First-principles data

formula	space group	case	functional	remark	highest Γ-point phonon frequency [1/cm]
beta-TeO₃	-	uniaxial strain ∥ [0001]: +1.5%	GGA-PBEsol	without LO-TO splitting	789
CMn2	P-3m1	on the lattice of CV2	MACE-MPA-0 (machine-learned potential)	without LO-TO splitting	522
tetragonal potassium magnesium iodide (K₂MgI₄)	I4/mmm	-	GGA-PBEsol	without LO-TO splitting	196
rhombohedral magnesium gallium selenide (MgGa₂Se₄)	R-3m	lattice parameters set to MgAl₂Se₄ values	vdW-DF3-opt2	without LO-TO splitting	312